Simulation summary

monoclinic As2Se3 (P21/c)
functional: diffusion Monte Carlo on cohesion (with LDA's fixed nodes, against r2SCAN)
ΔE_coh (DMC − DFT): 0.01 eV atom⁻¹